TiSiC2 (P3m1) was studied in LDA, where its directionally averaged hole effective mass (harmonic mean) equals 0.304 m₀, its Voigt–Reuss–Hill shear modulus equals 79.17 GPa, its Hill-averaged Young's modulus equals 207.9 GPa, its single-crystal elastic constant C11 equals 359.9 GPa and its single-crystal elastic constant C12 equals 139.1 GPa. Within PBEsol, tungsten molybdenum nitride (W3Mo2N5) (Amm2) (-0.8% (100) biaxial strain) is found to have an atomic volume of 9.9 Å³ per atom. Hf3Co3Ge2Si (P-62m) (at the lattice parameters of Ti3Co3Ge2Si) was studied in PBEsol, where its avg. NN distance r_NN equals 2.415 Å and its average distance from the Hf site to its 15 nearest neighbors equals 2.836 Å. In3SbP2 (I-4m2) (-0.5% (110) biaxial strain) was studied in PBE, where its theoretical VBM–CBM gap equals 0.00 eV. Within rev-vdW-DF2, cadmium iron oxide (CdFeO2) (P4/mmm) is found to have a density of 7.077 g/cm³, an avg. NN distance r_NN of 2.070 Å, a lattice constant a of 3.860 Å, a lattice parameter c of 3.154 Å and an average distance from the Fe site to its 4 nearest neighbors of 1.930 Å. In2Si2O7 (C2/m) was studied in PBE, where its electron effective mass equals 0.35 m₀. intermetallic AuNi3Sn4 (Pmma) was studied in PET-OMat-S (machine-learned potential), where its K_0 equals 99 GPa. Within r²SCAN+rVV10, CuZn2O3 (Cm) is found to have a maximum spin magnetic moment on a single atom of 0.622 μ_B.